Computed values

Formula & Symmetry & Case & Functional & Remark & Result \\
\hline
Nb$_2$O$_5$ (amorphous) & - & reaction Nb-O + HBr → Nb-Br + H-O of one molecule with one Nb-O bond, at one 2.15 Å bond selected for low product energy, attacked Nb coordinated by 6 O, leaving O by 3 Nb, Nb–O–Nb angles of 100° and 103° to the breaking bond & rev-vdW-DF2 on r2SCAN+rVV10 geometries & the same calculation in r2SCAN+rVV10 missed its lab check on reaction energies; a learned potential made the glass; other bonds change too; the search is unsure in glasses with a metal; the molecule splits at another bond first; the attacked bond doesn't fully break & net reaction energy E$_{rxn}$ (reference: molecule in vacuum and empty glass matrix, negative values favorable) -0.55 eV \\
bixbyite In$_2$O$_3$ & - & N-Ti pair (NO–TiIn), charge +3, spin 1/2, on the In site with 6 O at a mean 2.19 Å, about C1 symmetry, nucleus: N with 1 O at 1.34 Å, 1 Ti at 1.97 Å and 1 In at 2.52 Å, part of the defect and with the most spin & DD-PBE0 on HSE06 geometries & - & isotropic hyperfine parameter A$_{iso}$ of ¹⁴N 21.2 MHz; ¹⁴N anisotropic hyperfine constant b (A∥ = a + 2b) 32.2 MHz; ¹⁴N quadrupole coupling constant e²qQ/h -5.42 MHz; net spin within the atom's Voronoi cell 0.647 electrons \\
wurtzite AlN & P63mc & Be on Al's site next to a vacancy of N, in its lowest form at each charge & HSE06 hybrid DFT & not checked against measurements & CTL (+2/+1) referenced to the valence band edge, cell volume changed hydrostatically by -1.5% 1.484 eV; CTL (+2/+1) referenced to the valence band edge, cell volume changed hydrostatically by +1.5% 1.655 eV; (+2/+1) charge transition level above the VBM at -2% biaxial strain in the (001) plane 1.515 eV; (+2/+1) charge transition level above the VBM at +2% biaxial strain in the (001) plane 1.613 eV; thermodynamic transition level (+2/+1) relative to the valence band maximum, uniaxial stress along [100] giving -1% strain, energetically preferred orientation 1.554 eV; thermodynamic transition level (+2/+1) relative to the valence band maximum, uniaxial stress along [100] giving +1% strain, energetically preferred orientation 1.572 eV \\
adsorbate-free rutile-type TiO$_2$(110) & - & ordered monolayer of the carboxylic acid C3H6O2 (R-COOH → RCOO* + H*, R = ethyl, H* on a surface anion), molecular coverage 5.23 nm⁻², 2 per periodic cell & optB88-vdW on rev-vdW-DF2 geometries & this kind of calculation missed its lab check; sensitive to the slab's thickness; such changes were mostly too negative; not every molecule is bonded to the surface; protons moved, so the layer isn't quite the equation's product & coating-induced vacuum level shift without band bending -2.17 eV \\
a Ga vacancy near the interface of pseudomorphic In0.5Ga0.5As on InP(001) & - & 2.3 Å into the In0.5Ga0.5As from interface 1, at a site bonded to 4 As, Fermi level at the VBM of In0.5Ga0.5As, against α-Ga & HSE06 hybrid DFT & one site in one model; the defect moves or rebonds away from this site; a hybrid's energy for a metal is a doubtful reference; not checked against measurements & formation energy for a defect charge of +3 3.06 eV; formation energy for a defect charge of +2 3.23 eV \\
aniline adsorbed on fluorinated α-Al2O3(0001), with 5.1 terminal F and 5.1 bridging F per nm² & - & intact molecule, surface coverage 0.73 nm^-2 & RPBE-D3//r2SCAN+rVV10 & not checked against measurements & electronic adsorption energy ΔE$_{ads}$, exothermic negative -1.27 eV \\
ordered Hf$_{0.5}$Zr$_{0.5}$O$_2$ & Pc, #7 & F-La pair (FO–LaHf), polar orthorhombic phase, Hf and Zr in alternate (001) planes, charge -1, spin 1/2, on the O site with 1 Hf and 2 Zr at a mean 2.11 Å, about C1 symmetry, nucleus: Zr with 6 O at 2.10 to 2.40 Å and 1 F at 2.16 Å, with the most spin & r2SCAN on HSE06 geometries & hardly checked against measurements for such a metal; much of the isotropic part may be the PAW potential's error; the isotropic part is numerically unsure by about 3 MHz; the orbital term is left out, and may be large; the isotropic part lacks core polarization; in a test radical the isotropic part was over 25% off the all-electron value & isotropic ⁹¹Zr HFCC 54.9 MHz \\
reaction Ru(cymene)(chd)* → Ru(cyclo[C(CH(CH2)(CH3))CHCHC(CH3)CHCH])(chd)* + H* on Ru(10-15) precovered with 5.9 O per nm² & - & 1.69 nm² cell, chd: 1,3-cyclohexadiene, cymene: p-cymene & r2SCAN+rVV10//rev-vdW-DF2 & the same calculation in rev-vdW-DF2 missed its lab check on clean surfaces' barriers; the layer rearranges into a higher form than its reference, and a lower one may exist; the search may have missed a lower arrangement of the layer; the clean surface was searched harder than the layer & TS energy shift, covered minus clean surface, gas-referenced 2.56 eV \\
As-substituted InGaZnO$_4$ (R3m, 11.1% of the Zn sublattice, 1.4×10²¹ cm⁻³) & - & crystal with distinct Ga and Zn layers, neutral supercell doping, frozen undoped r2SCAN lattice, site point group 1, scalar-relativistic (no SOC) & LAK on r2SCAN geometries & the same calculation in HSE06 missed its lab check; another form is close in energy, and other methods may prefer it & calculated change in E$_g$ on adding as many electrons to the undoped host in jellium 0.017 eV; blue shift of the absorption edge of the undoped host at the same electron concentration in jellium 1.343 eV; electron optical effective mass (undoped host, same electron concentration, jellium background) 0.465 m_e; unscreened plasma energy ħω_p of the undoped host at the same electron density in jellium 2.01 eV \\
Zr & P6$_3$/mmc, #194 & Na diffusion via vacancies, occupying the Zr lattice site, associated with a missing Zr atom & PBEsol on r2SCAN geometries & not checked against measurements & activation energy for migration within the (001) plane 0.63 eV; upper bound on the 3D migration barrier 0.74 eV; highest transition-state energy among the impurity hops, referenced to the ground-state impurity–vacancy complex 0.31 eV; solute–vacancy binding enthalpy at 0 K (positive when the pair is bound) 0.20 eV \\
monoclinic HfO$_2$ & - & N-Li pair ($\mathrm{N_{O}}$–$\mathrm{Li_{i}}$), charge -1, spin 1/2, on the O site with 4 Hf at a mean 2.20 Å, about C1 symmetry, nucleus: Hf with 6 O at 2.07 to 2.30 Å, 1 N at 2.16 Å and 1 Li at 2.68 Å, 3.34 Å from the atom with the most spin & HSE06 hybrid DFT & hardly checked against measurements for such a metal; this charge is never the stable one; the orbital term is left out, and may be large; the isotropic part lacks core polarization & ¹⁷⁷Hf Fermi contact hyperfine interaction -10.0 MHz; ¹⁷⁷Hf anisotropic hyperfine parameter b (A∥ = a + 2b) 4.76 MHz \\
zinc blende SiC & - & vacancy-H pair ($\mathrm{Vac_{C}}$–$\mathrm{H_{i}}$), 3C polytype, charge 0, C2v symmetry, local vibrational mode: the 2nd highest of 2, a bend or wag of H across its bonds to Si and Si & r2SCAN meta-GGA & - & fractional contribution of the defect's hydrogen atom to the kinetic energy of the mode 0.89; vibration angle of the defect's H atom from a ⟨100⟩ direction 3 deg \\
C-type Y$_2$O$_3$ & - & vacancy-vacancy pair (VO–VY), charge 0, spin 1/2, on the Y site with 6 O at a mean 2.28 Å, about C1 symmetry, nucleus: Y with 6 O at 2.19 to 2.32 Å, 2.28 Å from the atom with the most spin & HSE06 hybrid DFT & this charge is never the stable one; the isotropic part lacks core polarization & smallest-magnitude principal component of A(⁸⁹Y) 7.32 MHz; ⁸⁹Y principal hyperfine coupling constant (intermediate in magnitude) 7.47 MHz; ⁸⁹Y hyperfine A-tensor eigenvalue of largest magnitude 7.96 MHz \\
a-SiO$_2$ with an areal fluorine density of 4.1×10¹⁴ cm⁻² & - & ligand transfer F* + SnCl4 → Cl* + SnFCl3, which hands Cl to a top Si atom (originally bonded to 3 O and 1 F), 1.45 nm² supercell & transition-state theory on rev-vdW-DF2//r2SCAN+rVV10 & r2SCAN+rVV10 missed its lab check on barriers; one patch of a glass that a learned potential made; the surface is metastable, as it has a lower form & common logarithm of the reaction frequency per free site in s⁻¹ at 150 °C, gas supplied at 1 Torr -13.3; common logarithm of the reaction frequency per free site in s⁻¹ at 250 °C, gas supplied at 1 Torr -10.7; common logarithm of the reaction frequency per free site in s⁻¹ at 350 °C, gas supplied at 1 Torr -8.9; log10(k/s⁻¹) from the adsorbed state at 150 °C -6.9; log10(k/s⁻¹) from the adsorbed state at 250 °C -3.4; log10(k/s⁻¹) from the adsorbed state at 350 °C -1.0 \\
AlRh & Pm$\bar{3}$m, #221 & Re diffusion via vacancies, occupying the Al lattice site, associated with a missing Al atom & RPBE on r2SCAN geometries & not checked against measurements & solute–vacancy binding enthalpy at 0 K (positive when the pair is bound) 0.04 eV \\
amorphous indium gallium oxide with an atomic In:Ga ratio of 2:1 & - & H atom (of a hydroxyl; nearest O at 1.003 and 1.64 Å; its O has Ga at 1.89 Å (which has 4 O), In at 2.33 Å (6 O), In at 2.35 Å (6 O)) at interstitial H (charge +1; as a hydroxyl; nearest metals Ga at 2.3 Å, In at 2.4 Å, Ga at 2.6 Å, In at 3.0 Å and In at 3.4 Å) & LAK on r2SCAN geometries & such values missed their lab check, which had only other elements; a learned potential made the glass & nuclear quadrupole coupling constant C_Q of ²H 0.187 MHz; electric field gradient asymmetry parameter 0.16 \\
bare Mo(110) & - & C atom (bonded to 2 H, C and Si) of intact adsorbed Si(nPr)(OMe)3, coverage 0.65 per nm² & r2SCAN on r2SCAN+rVV10 geometries & at best metastable, as a reacted form is lower; the hole is probably overscreened in this small cell; a charge-transfer final state, so the main line may lie higher & net Bader charge of the core-ionized carbon atom, core-hole charge included -1.39 e; Bader electrons gained by the adsorbate upon core-hole creation (overestimates the charge transfer) 0.52 \\
AlMo$_3$ & Pm$\bar{3}$n, #223 & Pt diffusion via vacancies, occupying the Mo lattice site, associated with a missing Mo atom & PBEsol on r2SCAN geometries & not checked against measurements & solute–vacancy binding enthalpy at 0 K (positive when the pair is bound) 1.00 eV \\
the aqueous cleavage of the In-As bond of In(OH)2(H2O)-AsH2 (a cluster model of InAs) by water & - & 6 further explicit waters, in pure water, hydrolysis & LC-ωPBE-D3(BJ)/SMD//B3LYP-D4 & this method missed its lab check; includes the metal's uptake of water; the metal may hold too few waters & Gibbs free energy of the reactant complex relative to the separated reactants at 25 °C -18.7 kJ/mol; relative Gibbs energy of transition state 1 with respect to the separated reactants, 2 H transfers, at 25 °C 66.1 kJ/mol; relative Gibbs free energy of the intermediate at 25 °C (bond not yet cleaved, nothing new on the metal centre apart from water, separated reactants = 0) 8.0 kJ/mol; ΔG of TS2 vs. separated reactants (In–As cleavage, 25 °C) 22.3 kJ/mol; free energy of the product complex with respect to the isolated reactants at 25 °C 22.8 kJ/mol \\
Si$_2$N$_2$O & Cmc2$_1$, #36 & Si-site Sc (ScSi), net charge -1 e & r2SCAN meta-GGA & - & Q_O (Bader, single atom at r = 1.9 Å from the defect centre) -1.50 e; average partial charge from Bader analysis of 3 nitrogen atoms 2.0 Å away from the defect center -2.18 e; average partial charge from Bader analysis of 2 silicon atoms 3.0 Å away from the defect center 3.12 e; average partial charge from Bader analysis of 3 silicon atoms 3.1 Å away from the defect center 3.12 e; Q_N (Bader, single atom at r = 3.1 Å from the defect centre) -2.31 e; Q_Si (Bader, single atom at r = 3.2 Å from the defect centre) 3.11 e \\
bare monoclinic ZrO2(-111) & - & As atom (bonded to 3 H, and to Zr of the surface) of intact adsorbed AsH3, coverage 0.75 per nm² & HSE06 ΔSCF on r2SCAN+rVV10 geometries & its lab check passed, but had no case like this; its calibration, in a metal, may not carry over & As 3d5/2 core-level binding energy (CLBE, from the surface's pre-adsorption vacuum level, aligned to one measured peak) 48.47 eV \\
Si$_3$H$_8$* → SiH$_3$SiH$_2$* + SiH$_3$* on NiSi$_2$(111) with Si termination and a CO precoverage of 7.8 per nm² & - & supercell area of 1.15 nm² & harmonic transition-state theory on RPBE//rev-vdW-DF2 & the surface itself rearranges; the layer rearranges into a lower form than its reference; an adsorbed state may be short-lived; the layer has a lower arrangement that the search missed; counts from the reactant's rearranged layer; the top may be too high, as its layer is in a higher form than the reactant's; the layer is metastable; only an estimate, as no saddle converged; the reactant is unbound in this method, so this means little & log10 of the forward rate coefficient in s⁻¹ at 200 °C -14.8; log10 of the forward rate coefficient in s⁻¹ at 300 °C -10.2; log10 of the forward rate coefficient in s⁻¹ at 400 °C -7.0 \\
MgZn3Se4 & P-43m & interstitial Ni, an ordered alloy & HSE06 hybrid DFT & a lower state may be missing; a charge may not be stable; this method missed its lab check & highest stable defect charge state 2 e \\
Au(C$_{10}$H$_{13}$N$_2$O$_8$)(OH)³⁻ (aq) & - & linear, singlet, ligand bound by 1 carboxyl O, protonated at amine N; ligand, in any protonation state: ethylenediaminetetraacetate & B3LYP-D4/C-PCM with no outer waters & - & maximum harmonic vibrational wavenumber 3785 1/cm \\